At the PET-OMAD-S+D3(BJ) (machine-learned potential) level, Ga8 N5 P3 (P3m1) (-1.5% equibiaxial strain in (0001)) shows an average volume per atom of 13.7 Å3/atom.

At the DFT (r2SCAN) level, rock-salt AgCl (Fm-3m) ((111) in-plane biaxial strain of +2.4%, no out-of-plane cell relaxation) shows a lowest optical-branch frequency at the BZ center (negative for an imaginary mode) of 98.08 1/cm.